Task: estimate the G0W0@ωB97X-D3(BJ)//ωB97X-D3(BJ) result for gaseous CFI (name: fluoroiodomethylene) (remark: not checked against measurements).
Answer: binding energy of occupied level 6, counted from the highest, with levels of like energy grouped 21.5 eV, binding energy of occupied level 7, counted from the highest, with levels of like energy grouped 23.4 eV and binding energy of occupied level 8, counted from the highest, with levels of like energy grouped 40.2 eV